First-principles data

When a surface N atom (bonded to 3 Al, and to Si of the adsorbate; 0.1 Å above the adsorbate-free surface's top heavy atom) beside reacted SiH2Cl2 (split into ClH2Si (on Al and N) and Cl (on Al)) on bare AlN(10-10) (coverage 1.08 per nm²) is calculated with r2SCAN ΔSCF on r2SCAN+rVV10 geometries (remark: its lab check passed, but had no case like this; other products may be lower), the N 1s core-level binding energy (CLBE, from the surface's pre-adsorption vacuum level, aligned to one measured peak) is 402.37 eV, the N 1s chemical shift referenced to the substrate's own N 1s line is 1.26 eV, the initial-state term of ΔE_B(N 1s) relative to the substrate line is 0.99 eV and the N 1s XPS shift due to final-state effects, measured from the substrate's own peak is 0.27 eV.
We ran PBEsol ΔSCF on r2SCAN+rVV10 geometries on an N atom (in C6H18HfN3; bonded to 2 C and Hf, and to Si of the surface) of the adsorbed product of the step N-H* + Hf(NMe2)4 → N-Hf(NMe2)3* + HNMe2 on a-Si3N4 with 4.3 NH2/nm² and 4.3 NH/nm² (θ = 0.86 nm⁻²) (remark: its lab check passed, but had no case like this; one small patch, and a learned potential made the glass; the surface is metastable, as it has a lower form; the product may have lower forms) and found that its N 1s core-level binding energy (CLBE, from the surface's pre-adsorption vacuum level, aligned to one measured peak) is 402.72 eV and its N 1s chemical shift referenced to the substrate's own N 1s line is 1.56 eV.